Simulation summary

Calculations on ZnAlBO4 [I-4] with DFT-r2SCAN yield an electron effective mass m* of 0.46 m₀.
With r²SCAN+rVV10, we obtain for Cs1 Te3 Y1 Zn1 [Cmcm] an electron effective mass m* of 0.56 m₀.
With DFT-r2SCAN, we obtain for post-perovskite CaPtO3 an electron effective mass m* of 1.27 m₀.
With DFT-r2SCAN, we obtain for NaSrSb [Pnma] an electron effective mass m* of 0.60 m₀.
With DFT-r2SCAN, we obtain for Al1 Hg1 In1 S4 [I-4] an electron effective mass m* of 0.23 m₀.
With DFT-r2SCAN, we obtain for Ca6 Ge2 S5 Se3 [Cm] an electron effective mass m* of 0.28 m₀.
With DFT-r2SCAN, we obtain for Na1 P1 Sn1 [R3m] an electron effective mass m* of 0.30 m₀.
Calculations on β-ZrNBr with r²SCAN+D4 yield an electron effective mass m* of 0.81 m₀.
Calculations on chalcopyrite CaGeN2 with DFT-r2SCAN yield an electron effective mass m* of 0.35 m₀.
Calculations on Cd2 Cu1 I5 [P2_1/m] with r²SCAN+rVV10 yield an electron effective mass m* of 0.92 m₀.
With DFT-r2SCAN, we obtain for K1 Li1 O1 [P6_3/mmc] an electron effective mass m* of 0.46 m₀.
With DFT-r2SCAN, we obtain for AuAlS2 [R-3m] an electron effective mass m* of 0.33 m₀.
With r²SCAN+D4, we obtain for Br2 Nb1 S1 [C2] an electron effective mass m* of 2.05 m₀.
Calculations on Hf1 O6 Sb2 [P3] with r²SCAN+rVV10 yield an electron effective mass m* of 0.68 m₀.
Calculations on c-BN with DFT-r2SCAN yield an electron effective mass m* of 0.38 m₀.
With r²SCAN+D4, we obtain for Br2 Cd3 Se2 [P-4m2] an electron effective mass m* of 0.21 m₀.